aqueous reaction SiF3-NHSiH3 + F⁻ (Si–N cleavage, SiN_x cluster model), 2 added explicit waters, c(etchant) = 1 mol/L, along the associative path
functional: ωB97M-V/SMD//B3LYP-D4
remark: this method missed its lab check; in ωB97M-V/SMD it lies below a neighboring minimum, so is no barrier from that side
ΔG_TS2 relative to the free reactants (Si-O bond forming, T = 25 °C): -13.7 kJ mol⁻¹

ferroelectric Pca2_1 Hf0.5Zr0.5O2(111) film sandwiched between Ru(0001) electrodes under short-circuit conditions, 6 cation planes thick, ordered alloy, hcp Ru strained to fit the film, abrupt single-domain model, polarization counted from cubic fluorite, with Nb in place of the metal of the electrode's first plane at its top interface, polarized toward the top interface, planes counted from the interface that the polarization points away from
functional: r²SCAN+rVV10
remark: not checked against measurements; the film became distorted at an interface
mean QTAIM charge of the cations in cation plane 1: 2.56 e
mean QTAIM charge of the cations in cation plane 2: 2.67 e
mean QTAIM charge of the cations in cation plane 3: 2.67 e
mean QTAIM charge of the cations in cation plane 4: 2.67 e
mean QTAIM charge of the cations in cation plane 5: 2.67 e
mean QTAIM charge of the cations in cation plane 6: 2.35 e

Ta4N5 [I4/m], Ni on Ta's site, rich limits set by the pure elements or spontaneous vacancies, ignoring other compounds
functional: optB86b-vdW on r²SCAN geometries
remark: not checked against measurements
dissolution energy of Ni from bulk Ni (Ta-rich): 3.43 eV
dissolution energy of Ni from bulk Ni (N-rich): 0.87 eV

Si(001)-(2×1) surface terminated with hydrogen except at the reaction site, band of the rock of GeH3 bonded to Ge (mixed with the rock of GeH3 bonded to Si; 2 modes per cell) at the reacting site after the step Ge2H6(g) → GeH3* + GeH3* (at neighbouring atoms of two dimers in one row (bare Si and bare Ge)), cell covering 2.4 square nanometres
functional: rev-vdW-DF2
remark: not checked against measurements; the product may have lower forms
IR band intensity per simulation cell (electric field along the surface normal): 1.5 km/mol

a bilayer of SnSSe (Se-Sn-S from the bottom) on SnSe2 in AbC BaC stacking, sites lettered from the bottom, anions in capitals, strained to a common lattice
functional: rev-vdW-DF2
remark: not checked against measurements; sensitive to the choice of valence shells
ΔE vs. AbC AcB stacking: 7.41 meV per unit cell
interlayer distance between facing atomic planes: 2.960 Å

bare θ-TaN(0001), ending in Ta, ordered monolayer of the carboxylic acid C13H26O2 (R-COOH → RCOO* + ½ H2, R = dodecyl), 4.48 molecules per nm², 1 per cell
functional: r²SCAN+rVV10 on rev-vdW-DF2 geometries
remark: not checked against measurements
work function Φ of the uncoated substrate: 5.25 eV

C49-TiSi2(021), Si-terminated, with one Si at 0.3 Å depth replaced by Sc, lattice parameters a < c < b
functional: RPBE on rescaled rev-vdW-DF2 geometries
remark: the same calculation in rev-vdW-DF2 missed its lab check on pure metals; the real surface would probably be partly covered by its own adatoms
E_f(Sc_Si) with respect to solid Sc and Si: -0.26 eV
segregation energy E_seg with respect to the same type of site at a depth of 5.1 Å (negative if this site is favoured): -1.65 eV

argutite (GeO2), arsenic substitutional on germanium next to an antimony substitutional on germanium (AsGe–SbGe), energetically preferred configuration in each charge state
functional: HSE06
remark: the pair may not be bound; not checked against measurements
relaxation volume in charge state +2 with the Fermi level at the valence band maximum: 6.6 Å^3
relaxation volume in charge state +2 with the Fermi level at the conduction band minimum: 23.5 Å^3
linear strain dependence of the formation energy under in-plane biaxial tension on (001), defect charge +2, Fermi level pinned at the valence band edge: -123 meV/%
formation energy strain slope, uniaxial tension ∥ [100], q = +2, EF − E_VBM = 0: -34 meV/%

4H-CSi, chlorine substitutional on carbon next to a titanium substitutional on silicon (ClC–TiSi), 4H polytype, charge +1, spin 1, on the quasi-cubic site of C and the quasi-cubic site of Si, about Cs symmetry, nucleus: Ti with 4 C at 1.96 to 2.38 Å, 1 Cl at 2.41 Å and 1 Si at 2.63 Å, part of the defect and with the most spin
functional: PBEsol on HSE06 geometries
remark: transition-metal guests' couplings missed their lab check; the ground state is unsure; the orbital term is left out, and may be large
⁴⁷Ti anisotropic hyperfine coupling b (A∥ = a + 2b): 4.48 MHz

N2OSi2, struck Si lattice atom, sinoite, lattice a > b > c, PKA coordinated by 3 N + 1 O, 200 atoms, T = 0 K, launched ≈3° off [010], 31° off the direction to a bonded neighbour, its line missing the N atom 1.5 Å ahead by 0.9 Å, E_PKA = 51.4 eV, one trajectory
functional: r²SCAN molecular dynamics
number of nitrogen vacancies remaining: 0.00
number of oxygen vacancies remaining: 0.00
number of silicon vacancies remaining: 1
number of displaced atoms remaining (interstitial, off-site or antisite): 3
number of same-species replacements: 0.00
final displacement of the primary knock-on atom: 5.2 Å

Ru(0001), with a quarter layer of O in hcp hollows (2×2), surface Ru atom (bonded to 9 Ru, and to N of the adsorbate; 1.1 Å below the adsorbate-free surface's top heavy atom) beside reacted SiH3(NEt2) (split into C4H11NSi (on O and Ru) and 2 × H (on Ru)), coverage 0.99 per nm²
functional: r²SCAN+rVV10
remark: other products may be lower
shortest Ru-Ru bond distance: 2.59 Å
Ru-Ru bond length (max): 2.80 Å
length of the Ru-N bond to the adsorbed species: 2.24 Å

CH2CHCCH* dissociation to CHCHCCH* + H* at the (100) surface of rhodium
functional: rev-vdW-DF2
remark: this method missed its lab check
activation barrier relative to the adsorbed reactant: 0.36 eV
apparent activation barrier, referenced to the gas-phase reactant: -3.78 eV

transfer of one chlorine atom from Al(CH3)2Cl* to the surface, leaving Al(CH3)2*, on Al/Sc-terminated Al3Sc(111) with Sc preadsorbed at an areal density of 10.3 nm⁻², 1.16 nm² of surface per periodic cell
functional: r²SCAN+rVV10//rev-vdW-DF2
remark: the same calculation in rev-vdW-DF2 missed its lab check on clean surfaces' barriers; the surface itself rearranges; may include the slab's own magnetism; the program warned about an electronic state; an adsorbed state may be short-lived; it may split as it lands; no saddle was found on the path
energy of the highest point on the proposed path relative to the adsorbed reactant: 0.24 eV

gaseous Mn(SiH3)(CO)4, name: tetracarbonyl(silyl)manganese
functional: ωB97X-D3(BJ)
net atomic charge of manganese in the Hirshfeld scheme: 0.02 e
Hirshfeld charge on SiH3: -0.10 e
Hirshfeld q_min(CO ligand): 0.01 e
highest net charge on an individual carbonyl ligand from Hirshfeld population analysis: 0.03 e

zircon (O4SiZr), phosphorus substitutional on silicon next to a vacant zirconium site (PSi–VZr), charge -1, C1 symmetry, local vibrational mode: the 3rd highest of 3 found about its light atoms, in a phonon gap
functional: PBEsol at r²SCAN's lattice
remark: its lab check passed, but had no case like this
harmonic wavenumber: 705 cm-1

SiH2I2(a) → SiHI2(a) + H(a) on Si-terminated t-MoSi2(112) predosed to a coverage of 6.5 Br atoms/nm², 1.24 nm² of surface per periodic cell
functional: harmonic transition-state theory on optB88-vdW//rev-vdW-DF2
remark: the same calculation in rev-vdW-DF2 missed its lab check on clean surfaces' barriers; the surface itself rearranges; the layer has a lower arrangement that the search missed; the layer rearranges into a higher form than its reference, and a lower one may exist
log10 of the rate constant of the forward reaction in s⁻¹ at 200 °C: -3.6
log10 of the rate constant of the forward reaction in s⁻¹ at 300 °C: -0.7
log10 of the rate constant of the forward reaction in s⁻¹ at 400 °C: 1.3